| Crystal | System | Theory | Remark | Isotropic ¹⁷O hyperfine constant a<sub>iso</sub> [MHz] | Smallest-magnitude ¹⁷O A-tensor principal component [MHz] | Intermediate-magnitude principal value of the ¹⁷O hyperfine tensor [MHz] | Oxygen-17 principal hyperfine parameter A of largest magnitude [MHz] |
|---|---|---|---|---|---|---|---|
| amorphous InGaZnO<sub>4</sub> generated with a cooling rate of 270 K/ps | O atom (neighbours In at 2.02 Å (which has 5 O), In at 2.16 Å (5 O), In at 2.25 Å (5 O); 2.64 Å from the defect) at an O vacancy (charge +1; the missing O was bonded to 3 In and 1 Ga; nearest metals In at 2.1 Å, In at 2.3 Å, Ga at 2.7 Å, In at 2.8 Å and In at 3.6 Å) | LAK on r²SCAN geometries | not checked against measurements; a learned potential made the glass; it may ionize in a larger cell; this form is never the stable one in HSE06 | -89.0 | -77.0 | -78.0 | -110 |